{"compound": "fluorinated anatase TiO2(101), with 5.2 terminal F and 5.2 bridging F per nm²", "system": "surface Ti atom (bonded to 2 F and 4 O, and to N of the adsorbate; 1.3 Å below the adsorbate-free surface's top heavy atom) beside intact adsorbed pyridine, coverage 0.86 per nm²", "method": "r2SCAN ΔSCF on r2SCAN+rVV10 geometries", "remark": "its lab check passed, but had no case like this; its calibration, in a metal, may not carry over; less sure, as electrons probably drifted into a level that the hole pulls down; less sure for a transition metal in a compound", "Ti 2p3/2 binding energy (referenced to the vacuum level of the adsorbate-free surface, calibrated to one measured line) [eV]": 465.69}
{"compound": "bare TiN(100)", "system": "surface Ti atom (bonded to 5 N, and to Cl of the adsorbate; 0.1 Å above the adsorbate-free surface's top heavy atom) beside the adsorbed product of the step BCl3 → BCl2* + Cl*, coverage 0.86 per nm²", "method": "r2SCAN ΔSCF on r2SCAN+rVV10 geometries", "remark": "its lab check passed, but had no case like this; its calibration, in a metal, may not carry over; the product may have lower forms", "E_B(Ti 2p3/2) (E_F = 0, calibrated to one experimental line) [eV]": 455.26}
{"compound": "TiN(001)/a-HfO2/TiN(001) stack", "system": "Ti atom (bonded to 5 N at 2.01 to 2.16 Å; 2.2 Å from the defect's centre; in the electrode's outer plane) at an O vacancy (2.2 Å into the amorphous HfO2 from the electrode's outer plane) in a stack", "method": "LAK ΔSCF on r2SCAN geometries", "remark": "atoms' shifts narrowly missed their lab check; one small model of the interface; the stack has a lower, rebuilt form; includes a wider rearrangement of the stack; atoms move off their sites", "Ti 2p3/2 core-electron binding energy (CEBE) from the Fermi level, with one-line calibration to experiment [eV]": 454.96, "Ti 2p core-level shift (CLS) referenced to the mean binding energy within the electrode in the absence of the defect [eV]": -0.10}